DFT results

formula & symmetry & method & bulk modulus [GPa] \\
\hline
Ge$_4$SSe$_2$Te & Cmmm, No. 65 & PET-OMat-S (machine-learned potential) & 54 \\
Ca$_3$SSe$_2$ & Immm, No. 71 & DFT (PBEsol) & 55 \\
In4GaAs4Sb & I-4m2 & PET-OMAD-S (machine-learned potential) & 52 \\
Rb2VMnF6 & Fm-3m & MACE-MPA-0 (machine-learned potential) & 55 \\
CaCdC4N4S4 & C2 & PET-OMAD-S (machine-learned potential) & 11 \\
CdZn$_4$Te$_5$ & R3m, No. 160 & PET-OMAD-S (machine-learned potential) & 46 \\
Sc3SnO & Pm-3m & DFT (PBEsol) & 109 \\
tetragonal Bi1 F4 K1 & I4$_1$/amd & SevenNet-l3i5 (machine-learned potential) & 56 \\
Fe$_2$Co$_2$PtNi & P4/mmm, No. 123 & DFT (PBEsol) & 225 \\
HfNiGe & P63mc & PET-OMat-S (machine-learned potential) & 141 \\
LaInGe$_2$ & P$\bar{3}$m1, No. 164 & MACE-MPA-0 (machine-learned potential) & 58 \\
ZrPt$_2$S$_5$Se & P3m1, No. 156 & rVV10 & 47 \\